DFT results

crystal & space group & theory & result \\
\hline
orthorhombic Cr1 H1 S2 & Pnma & r2SCAN & formation energy -0.7 eV/atom \\
tetragonal Nb4 Ni4 P4 Ta1 & I4/m & r2SCAN & shear modulus 122 GPa; Young's modulus 310 GPa; Poisson ratio 0.28; density 8.76 g/cm³; hydrostatic bulk modulus 231 GPa; universal anisotropy index 0.05 \\
monoclinic Ba1 Cu1 Ir1 O5 & C2/c & r2SCAN+U & mean Bader charge (Ba) 1.64 e; mean Bader charge (Cu) 1.16 e; mean Bader charge (Ir) 2.29 e; mean Bader charge (O) -1.02 e \\
monoclinic Br4 Cd1 Cu1 & P2$_{1}$/c & HSE06 & theoretical band gap 2.1 eV \\
tetragonal F6 Ir1 Li2 & P4$_{2}$/mnm & HSE06 & theoretical least direct gap 2.05 eV \\
pyrochlore Lu2Ge2O7 & Fd-3m & r2SCAN with spin–orbit coupling & valence spin splitting 0.00 meV; valence spin splitting coefficient α 0.00 eV Å; conduction spin splitting 0.00 meV; conduction spin splitting coefficient α 0.00 eV Å \\
rhombohedral Ca1 Fe4 Mn4 O24 Sr7 & R3m & r2SCAN+U & magnetisation 0.58 T; spin polarisation at Fermi level -6 % \\
triclinic Br10 Mn1 Y6 & P$\bar{1}$ & r2SCAN+rVV10 & Neel temperature 2.7 K; mean field temperature 9.9 K; Curie Weiss temperature -9.9 K; magnon bandwidth 1.7 meV \\